[HSE06 ΔSCF on r2SCAN+rVV10 geometries] clean bixbyite In2O3(111) surface, surface In atom (bonded to 4 O, and to 2 F of the adsorbate; 1.0 Å below the adsorbate-free surface's top heavy atom) beside reacted MoF6 (split into F5MoO (with O from the slab, on In) and F (on In)), 0.56 nm⁻² coverage (remark: its lab check passed, but had no case like this; its calibration, in a metal, may not carry over; other products may be lower): EB(In 3d5/2) (adsorbate-free surface E_vac = 0, calibrated to one experimental line) = 449.84 eV
[hybrid DFT (HSE06)] α-quartz SiO2 in #154, carbon-for-silicon substitution complexed with a zirconium-for-silicon substitution, charge -1, spin 1/2, about C1 symmetry, nucleus: Si with 4 O at 1.60 to 1.62 Å, 2.54 Å from the atom with the most spin (remark: a lower, rearranged state exists; the isotropic part lacks core polarization): ²⁹Si a_iso = -22.5 MHz, ²⁹Si anisotropic hyperfine parameter b (with A∥ = a + 2b) = -2.10 MHz
[transition-state theory on RPBE with r2SCAN+rVV10's prefactor] isolated Bi adatom at a close-packed step edge of Al(100) (remark: the same calculation in r2SCAN+rVV10 missed its lab check on barriers): single-path hop rate of a step-attached adatom along the step foot at 25 °C = 4.5e+06 s⁻¹, single-path hop rate of a step-attached adatom along the step foot at 100 °C = 5.9e+07 s⁻¹, single-path hop rate of a step-attached adatom along the step foot at 250 °C = 1.1e+09 s⁻¹, single-path hop rate of a step-attached adatom along the step foot at 400 °C = 5.7e+09 s⁻¹
[r2SCAN+rVV10] otherwise H-covered Ge(110), reaction B(CH3)3(g) → B(CH3)2* + CH3* (dissociative adsorption) at two bonded surface atoms (bare Ge and bare Ge), 1.36 nm² cell (remark: this method missed its lab check on barriers): Ea from the adsorbed state = 0.69 eV, transition state energy with respect to the isolated reactants = 0.33 eV, reverse activation energy = 1.50 eV, overall reaction barrier, maximum energy rise from any state to a subsequent state = 0.69 eV
[r2SCAN+rVV10] NH2 adsorbed on the clean m-ZrO2(001) surface, molecular adsorption, coverage 0.93 nm⁻² (remark: the surface is metastable, as it has a lower form): length of the shortest adsorbate-to-surface N-Zr bond = 2.37 Å, maximum adsorption-induced N–H bond length change = -0.011 Å
[HSE06 on r2SCAN geometries] amorphous In-Ga oxide (In:Ga = 1:2), O atom (bonded to 1 In and 3 Ga; to 1 In and 2 Ga without the defect; 3.87 Å from the defect) at an O vacancy (charge 0; the missing O was bonded to 1 In and 2 Ga; nearest metals In at 1.6 Å, Ga at 1.7 Å, Ga at 2.4 Å, Ga at 3.2 Å and Ga at 3.7 Å) (remark: such values missed their lab check; a learned potential made the glass): C_Q(¹⁷O) = 2.70 MHz
[hybrid DFT (HSE06)] O vacancy close to the GaN(1-100)/SiO2 interface, 0.7 Å from interface 1 in a-SiO2, coordinated by 1 Ga and 1 Si (remark: one site in one model): M_tot (spin) for charge state 0 = 0.00 μB, minimum Si-Ga distance across the vacancy (q = 0) = 2.40 Å
[PBEsol on r2SCAN geometries] Nb2N in #162, iridium diffusing by the vacancy mechanism, occupying the Nb lattice site, associated with a missing Nb atom (remark: not checked against measurements; activation energies built on it missed their lab check): in-plane migration barrier, (001) plane = 3.01 eV, upper limit on the migration energy for diffusion in all three dimensions = 3.13 eV, peak energy of the highest impurity–vacancy exchange step, measured from the most strongly bound impurity–vacancy pair = 2.38 eV